Simulation summary

polar orthorhombic (Pca21) HfO2 with Sc on 12.5% of the cation sites and Nb on 12.5% of the cation sites, at zero stress, single quasirandom Hf24Sc4Nb4O64 supercell without domain walls, tensor axes: 1 long axis, 3 along P (P = 0 in fluorite); r2SCAN+rVV10 (remark: not checked against measurements); stiffness matrix element C44: 93 GPa; stiffness matrix element C55: 92 GPa; stiffness matrix element C66: 134 GPa
gaseous MoCpH, name: (cyclopentadienyl)hydridomolybdenum; ωB97X-D3(BJ) (remark: a ground state's spin is unsure); charge on the Mo atom from Hirshfeld population analysis (HPA): 0.43 e; charge on the Cp moiety from Hirshfeld population analysis: -0.20 e; Hirshfeld charge on the terminal H atom bonded to the central Mo: -0.23 e; Hirshfeld atomic spin population of molybdenum: 1.77; sum of Hirshfeld atomic spin populations over the Cp ligand: 0.20; integrated spin density on the monoatomic H ligand of the central Mo (Hirshfeld partitioning): 0.02
interstitial C impurity at an asymmetric Σ27 grain boundary in fcc Rh, (1 -4 1)/(-11 -4 5), misorientation 35.4°, MLIP stability rank 41/129 (rank 1 most stable), solute coverage 1.09 atoms/nm²; PBEsol (remark: not checked against measurements); segregation energy relative to the most stable bulk Rh site (negative = bound): -0.48 eV
In-Zn-O in the amorphous phase (In:Zn at. ratio 1:3), metal atom (of those within 4 Å) whose 1s level changes most at an O vacancy (charge +2); LAK ΔSCF on r2SCAN geometries (remark: not checked against measurements; a learned potential made the glass; some sites include a lasting rearrangement of the glass); site-to-site variation (1σ) in the Zn 2p core-level shift across the 15 sites where the atom in question is Zn: 0.21 eV
W_6 on bare β-Mo2N-type tetragonal W2N(001), lowest-lying isomer found, unreacted with the support; PBEsol (remark: the same calculation in r2SCAN+rVV10 missed its lab check; a larger cell may hold a lower, longer shape; rests on an intact structure that is metastable against reacting with the surface; the surface is metastable, as it has a lower form); average adatom–adatom binding energy per atom of the cluster, isolated-adatom reference (positive = attractive): 0.97 eV; ΔE for detaching one adatom to infinite separation on the surface: 1.33 eV; E_form per atom (vs. bulk metal): 1.51 eV; energy released per atom on forming the adsorbed cluster from free gas-phase atoms (positive if exothermic): 7.63 eV; E_frag (4 + 2 atoms, fragments adsorbed): 2.16 eV; E_frag (3 + 3 atoms, fragments adsorbed): 1.98 eV
the gas-phase reaction [Al(NEt2)3]2 → 2 Al(NEt2)3; a collision-limit estimate on ωB97M(2)//PBE0-D3(BJ) (remark: not checked against measurements); log10(k∞,max/s⁻¹) at 200 °C: 2.5; log10(k∞,max/s⁻¹) at 300 °C: 5.9; log10(k∞,max/s⁻¹) at 400 °C: 8.2
initially clean Si(100)-p(2×2) with buckled dimers after adsorption of 6.8 HF molecules per nm², removal of one surface atom as SiF3(g), lateral cell area of 1.18 nm²; HSE06//r2SCAN+rVV10 (remark: not checked against measurements; a rebuilt layer, which a real surface needn't reach; an upper bound); minimum removal energy over the sites sampled, any ligands coming from the surface: 3.06 eV
bare TiN(100) surface, reaction toluidine → C7H8N* + H* (by C-H scission, with the H going to the surface's N; toluidine = p-toluidine), lateral cell area: 1.16 nm²; optB88-vdW//r2SCAN+rVV10 (remark: r2SCAN+rVV10 missed its lab check on barriers); ΔE‡ (from the adsorbed state): 1.39 eV; apparent barrier (transition state vs. separated reactants): -0.09 eV
process e⁻ + CoH(CO) → CoH⁻ + CO (DEA, gas phase); PBE0-D3(BJ)//ωB97X-D3(BJ) (remark: not checked against measurements; a ground state's spin is unsure); thermochemical reaction threshold ΔE(0 K): 0.93 eV
initially clean bixbyite In2O3(111) after adsorption of 10.1 HBr/nm², lateral cell area of 1.78 nm²; r2SCAN+rVV10 (remark: a rebuilt layer, which a real surface needn't reach); ⟨q_Bader⟩ before modification, lifted surface O bonded to 1 added H: -1.28 e; average Bader charge after modification on lifted surface O bonded to 1 added H: -1.27 e; mean interatomic distance r(O–In) in the unmodified structure for back bonds that remain intact when surface O binds 1 added H and is lifted: 2.222 angstrom; final mean length of the O–In back bonds that survive modification, for surface O lifted and bonded to 1 added H: 2.138 angstrom
4H-SiC [P63mc], interstitial N, 4H polytype, charge +1, on the C site with 4 Si at 1.88 to 1.90 Å, atom: N with 1 C at 1.33 Å and 2 Si at 1.73 to 1.77 Å, part of the defect; HSE06 ΔSCF on r2SCAN geometries (remark: such values missed their lab check); N 1s core-level binding energy shift relative to substitutional N on the C site in charge state +1: -0.89 eV
gas-phase formation of TiHF3 and SiHCl2F from TiF4 and SiH2Cl2 via ligand exchange; ωB97X-D3(BJ); reaction entropy change ΔS at 298 K and a pressure of 1 bar: 17.0 J/(mol K); zero-point energy difference (products minus reactants): -3.1 kJ/mol
gaseous Fe(C4H6)(CO), name: (butadiene)(carbonyl)iron; ωB97X-D3(BJ); shortest central atom–ligand distance d(Fe–C): 1.805 angstrom; center-to-ligand d_max(Fe–C): 2.101 angstrom; C-Fe-C4H6 angle: 145 degrees
gaseous TeH(OEt), name: ethoxohydridotellurium; r2SCAN-D4//ωB97X-D3(BJ) (remark: not checked against measurements); IE_v: 8.40 eV; adiabatic ionization potential: 8.05 eV; adiabatic electron affinity: 0.95 eV; vertical detachment energy of the anion: 1.75 eV
amorphous In-Ga-Zn oxide (In:Ga:Zn = 3:1:2), O atom (neighbours In at 2.04 Å (which has 5 O), In at 2.07 Å (5 O), In at 2.08 Å (5 O)), defect-free, quenched sample 3; r2SCAN ΔSCF (remark: not checked against measurements; a learned potential made the glass); XPS chemical shift ΔEb of the O 1s level relative to its mean in the defect-free film: -0.43 eV
aqueous-phase attack of the HF2⁻ ion that cleaves the Si–N bond of Si(NHSiH3)3-NH2 (a cluster representing silicon nitride), 3 additional explicit water molecules, 1 M etchant, associative mechanism; ωB97M-V/SMD//B3LYP-D4 (remark: this method missed its lab check); electronic complexation energy (reactant complex minus separated reactants): -53.6 kJ/mol; relative electronic energy of TS1 (Si–F bond forming, separated reactants = 0): -46.5 kJ/mol; Eel(adduct intermediate) − Eel(separated reactants): -116.9 kJ/mol; ΔE_elec of the Si–N bond-breaking transition state TS2 vs. separated reactants: -77.4 kJ/mol; ΔEel(separated reactants → product complex): -133.2 kJ/mol
copper vacancy at the aluminum/copper-terminated (20-1) face of CuAl in the C2/m structure, lowest-energy p(1×1) displacement pattern found for the top atoms, Miller indices for β = 125°; RPBE + transition-state theory with r2SCAN vibrations (remark: the same calculation in r2SCAN missed its lab check on pure metals' adatoms; this form of the face wouldn't be stable in equilibrium); log10 D_defect (cm²/s) at 300 °C, ∥ [0-10]: -7.5
free-standing (100) slab of monoclinic (P21/c) Hf0.5Zr0.5O2 with 6 cation layers, alternating Hf/Zr layers, coverage of 2 HCl per 27 Å² surface cell on each side; one-shot HSE06 on r2SCAN+rVV10 orbitals and geometries (remark: not checked against measurements; sensitive to the arrangement of H; the k-mesh can miss a band edge); electron affinity (EA) based on the bulk conduction band edge, averaged over the top and bottom surfaces: 3.91 eV
amorphous SiO2 with 4.1 OH/nm², MoCl5 adsorbed on a full inhibitor layer of pivalic acid (bound by tBuCOOH + OH* → C5H9O2* + H2O; 2.8 per nm²), less one molecule per cell,, 1.45 nm² supercell, gas pressure 10 Pa; transition-state theory on r2SCAN+rVV10 (remark: not checked against measurements; one patch of a glass that a learned potential made; the slab has a lower form; with estimated vibrations); base-10 logarithm of the equilibrium fractional coverage of the intact adsorbate at 400 °C, without reactions: -5.7
dissociative attachment of a free electron to CClBr2 (gas phase, products CBr2⁻ and Cl); PBE0-D3(BJ)//ωB97X-D3(BJ) (remark: not checked against measurements); thermochemical reaction threshold ΔE(0 K): 1.15 eV
Heusler MgNi2In [Fm-3m, No. 225]; TASK (remark: not checked against measurements); ballistic conductance per unit area across the (001) plane: 0.959 ×10¹⁵ S/m²; ballistic conductance per unit area across the (110) plane: 0.985 ×10¹⁵ S/m²; ballistic conductance per unit area across the (111) plane: 1.02 ×10¹⁵ S/m²; ballistic conductance per area, mean over all planes: 0.988 ×10¹⁵ S/m²
amorphous In-Ga-Zn oxide (In:Ga:Zn = 2:1:3), Zn atom (neighbours O at 1.90, 1.98 and 2.15 Å; H at 1.62 Å; nearest metal Ga at 2.63 Å; 1.62 Å from the defect) at an O vacancy holding one H (charge -1; as H on metal; the missing O was bonded to 2 In, 1 Ga and 1 Zn; nearest metals In at 2.1 Å, Zn at 2.1 Å, Ga at 2.1 Å, In at 2.2 Å and Zn at 3.3 Å); r2SCAN (remark: not checked against measurements; a learned potential made the glass; metals trap two of the electrons, and in HSE06 such forms are almost never as stable as charge +1; includes a lasting rearrangement of the glass; without the cell's charged background, about 0.2 eV higher per unit of positive charge; with the core hole its sign may differ); Zn 1s XPS binding energy shift (initial-state approximation) referenced to the mean of all Zn sites in the defect-free film: 0.95 eV; initial-state Zn 1s core-level binding energy shift relative to the same atom in the defect-free structure: 0.01 eV
amorphous Ga-Zn oxide (Ga:Zn = 2:1), O vacancy holding one H (charge 0; as H on metal; the missing O was bonded to 2 Ga and 2 Zn; nearest metals Ga at 1.9 Å, Zn at 2.1 Å, Ga at 2.1 Å, Zn at 3.2 Å and Ga at 3.2 Å); LAK on r2SCAN geometries (remark: not checked against measurements; a learned potential made the glass; this form is never the stable one in HSE06); rms EPR linewidth ΔB_rms (whole pattern, In, Ga and H hyperfine structure): 95.6 mT; rms width of the whole ESR spectrum from In, Ga and H hyperfine coupling with the dominant nucleus omitted: 3.1 mT; spin participation ratio (as a fraction of a cell of about 170 atoms): 0.035
amorphous In-Ga-Zn-O (In:Ga:Zn = 1:4:1), Zn atom (bonded to 4 O at 1.86 to 2.01 Å), defect-free quenched configuration #1; LAK on r2SCAN geometries (remark: such values missed their lab check; a learned potential made the glass); C_Q (e²qQ/h) of ⁶⁷Zn: -22.7 MHz